First-principles data

- surface-hydroxylated bixbyite-structured In₂O₃(111) bearing 3.4 bridge-bonded OH per nm², C atom (in C2H5S; bonded to 2 H, C and S) of reacted EtSH (split into C2H5S (on In) and H (on O)), at a coverage of 0.56/nm²: r²SCAN ΔSCF on r²SCAN+rVV10 geometries (remark: not checked against measurements; other products may be lower) core-level C 1s binding-energy shift (relative to C bonded to 2 H, C and S in gaseous EtSH) -1.98 eV, initial-state part of the C 1s shift (relative to C bonded to 2 H, C and S in gaseous EtSH) -0.41 eV, final-state (screening) part of the C 1s shift (relative to C bonded to 2 H, C and S in gaseous EtSH) -1.57 eV
- Ni(cyclo[CCHCHCHCH])(NO) adsorbed on Ni/Si-terminated NiSi(111): rev-vdW-DF2 (remark: some starts fell apart, so it may be short-lived) shortest Ni–Si bond length between adsorbate and surface 2.32 Å, shortest C–Si bond length between adsorbate and surface 1.89 Å, shortest N–Si bond length between adsorbate and surface 1.82 Å, shortest O–Si bond length between adsorbate and surface 1.76 Å, longest Ni–C bond in the adsorbed species 2.18 Å, maximum C-C bond length within the adsorbate 1.46 Å
- gas-phase dissociation Al(MeCp) → Al + MeCp: r²SCAN-D4//ωB97X-D3(BJ) (remark: not checked against measurements) dissociation energy at 0 K 3.80 eV
- extra H atom at an interstitial site in an amorphous SiO₂ stack between TaN(001) electrodes, O-enriched by 4.0 per nm², at interface 1, 8.2 Å from the electrode's outer plane, in amorphous SiO₂, 8.0×10¹³ per cm²: HSE06 (remark: one site in one model; includes a wider rearrangement of the stack; only one void was searched; not checked against measurements) defect formation energy at the electrode Fermi level, referenced to H₂ molecules -1.47 eV
- free pair of neutral potassium and zirconium atoms, lowest state found, E(AB) − E(A) − E(B): scalar-relativistic ωB97M-V (remark: not checked against measurements) two-body interaction energy at 0.6 Å separation 803.7 eV, two-body interaction energy at 0.7 Å separation 500.5 eV, two-body interaction energy at 0.8 Å separation 319.5 eV, two-body interaction energy at 0.9 Å separation 205.0 eV, two-body interaction energy at 1 Å separation 134.4 eV, two-body interaction energy at 1.1 Å separation 90.54 eV
- HfHN(ads) → HfH(ads) + N(ads) on HfN(100) (Hf/N termination): RPBE//rev-vdW-DF2 (remark: this method puts whole depositions too far uphill; the program warned about an electronic state) reaction energy at infinite separation of the adsorbed species 2.86 eV
- wurtzite aluminium nitride in P6₃mc, hexagonal, N on the Al site, spin state with total moment 1 μB for defect charge +1 and 0 μB for defect charge 0: DD-r²SCAN (remark: the carrier changes its orbital on the way; such barriers missed their lab check, and real ones can be far lower) Marcus barrier for valence-band hole capture by the 0 charge state 0.40 eV
- (0001) LaF₃ surface, reaction La(C2H5)* + F* + C2H6(g) → La(C2H5)2* + HF(g) at a top La atom (originally bonded to 9 F), surface area of 1.33 nm² per cell: ωB97M-V//r²SCAN+rVV10 (remark: not checked against measurements; a state may be metastable) reaction energy of ligand uptake 3.04 eV
- gas-phase reaction CF2CCHC(CF2)OH → CF2CCCCF2 + H2O: PBE0-D3(BJ) absolute value of the TS imaginary frequency 510 1/cm, breaking C-H bond distance at the TS 1.878 Å, breaking C-O bond distance at the TS 1.575 Å, transition-state O–H distance for the bond being formed 1.034 Å
- electron-attachment-induced cleavage of vapor-phase GaH(OH₂) into neutral Ga(OH₂) and the atomic hydrogen anion: ωB97M-V//ωB97X-D3(BJ) (remark: not checked against measurements) thermodynamic energy threshold E_thr at 0 K 2.11 eV
- gaseous PtI3, name: platinum triiodide: ωB97M-V//ωB97X-D3(BJ) I 5p contribution to the orbital from which the electron is removed in vertical ionisation 76 %, Pt 5d contribution to the orbital from which the electron is removed in vertical ionisation 24 %, rms radius of the hole orbital for vertical ionization 2.1 Å
- Hf₀.₅Zr₀.₅O₂ (polar orthorhombic Pca2₁) doped with La on 6.25% of the cation sublattice and charge-balanced by vacancies on 1.56% of O sites, (111) layer under equibiaxial strain of -1%, one Hf₁₅Zr₁₅La₂O₆₃ special quasi-random cell, domain-wall-free switching through Pbcm with oxygen displaced across the cation layers: PBEsol (remark: not checked against measurements) ferroelectric switching energy barrier 133.9 meV per formula unit, reaction energy of polarization switching, E_final − E_initial, without dopant rearrangement 8.3 meV per formula unit, spontaneous polarization Ps (half the switched charge along c) 64.7 μC cm⁻²